Within r²SCAN, W$_7$GeSi$_4$ (No. 129) is found to have a bulk modulus B$_0$ of 258 GPa.
Within r²SCAN, GaAlB2As4 (I-4) is found to have a bulk modulus B$_0$ of 100 GPa.
SnMgAs$_8$ (No. 20) was studied in r2SCAN+rVV10, where its bulk modulus B$_0$ equals 51 GPa.
When GeO2 (P42/mnm) is measured, the bulk modulus is 265 GPa (rutile). rutile GeO$_2$ was studied in r²SCAN, where its bulk modulus B$_0$ equals 252 GPa.
Within r2SCAN+rVV10, LaY3Rh3PtSbTe3 (Amm2) is found to have a bulk modulus B$_0$ of 103 GPa.
Ga$_2$NiLa (No. 12) was studied in r²SCAN, where its bulk modulus B$_0$ equals 90 GPa.
I8 Sb2 Sc8 Se1 Te1 (No. 10) was studied in r²SCAN, where its bulk modulus B$_0$ equals 19 GPa.
Within r²SCAN, ordered ScGa$_{0.5}$Al$_{2.5}$ (No. 47) is found to have a bulk modulus B$_0$ of 93 GPa.
Within r²SCAN, Nb$_4$C$_3$O$_2$ (No. 8) is found to have a bulk modulus B$_0$ of 206 GPa.
Within r²SCAN, InNi$_2$Ca$_5$ (No. 140) is found to have a bulk modulus B$_0$ of 35 GPa.
VPtO$_4$ (No. 109) was studied in r2SCAN+U, where its bulk modulus B$_0$ equals 262 GPa.
W$_2$FeO$_6$ (No. 71) was studied in r²SCAN, where its bulk modulus B$_0$ equals 204 GPa.
Zn$_3$HgAg$_2$Tl$_2$As$_4$Se$_{12}$ (No. 5) was studied in r²SCAN, where its bulk modulus B$_0$ equals 30 GPa.
Within r2SCAN+rVV10, ordered LaSe$_{0.75}$S$_{0.25}$ (No. 221) is found to have a bulk modulus B$_0$ of 78 GPa.
Within r²SCAN, W$_3$Ti$_5$C$_8$ (No. 166) is found to have a bulk modulus B$_0$ of 313 GPa.
Within r²SCAN, Si$_{16}$BC$_{14}$N (No. 1) is found to have a bulk modulus B$_0$ of 221 GPa.
Zn6Mn5Ge3N14 (P3) was studied in r²SCAN, where its bulk modulus B$_0$ equals 162 GPa.
MoAlP (Fdd2) was studied in r²SCAN, where its bulk modulus B$_0$ equals 191 GPa.
Within r²SCAN, ScHfPS2 (P3m1) is found to have a bulk modulus B$_0$ of 33 GPa.
Within r²SCAN, Sc$_2$SiBSe (No. 194) is found to have a bulk modulus B$_0$ of 120 GPa.
kesterite SnZnAg$_2$S$_4$ was studied in r2SCAN+rVV10, where its bulk modulus B$_0$ equals 65 GPa.
Within r²SCAN, BeSc2TiO6 (Pnma) is found to have a bulk modulus B$_0$ of 191 GPa.
Within r2SCAN+rVV10, YZr4N4 (I4/m) is found to have a bulk modulus B$_0$ of 203 GPa.
CuZr$_2$Sb$_3$ (No. 115) was studied in r²SCAN, where its bulk modulus B$_0$ equals 98 GPa.